ordered Ba1.5Sr0.5ScTaO6 (Pn-3m, #224) / DFT-r2SCAN (remark: without LO-TO splitting) / highest zone-center phonon 828 cm⁻¹
Pb4La4Ti7O24 (P1, #1) / r²SCANh (remark: without LO-TO splitting) / highest zone-center phonon 816 cm⁻¹
Ag2Sn2Te3 (R-3m) / r²SCAN+rVV10 (remark: without LO-TO splitting) / highest zone-center phonon 143 cm⁻¹
LaVO3 (Pnma) / r²SCAN+U (remark: without LO-TO splitting) / highest zone-center phonon 676 cm⁻¹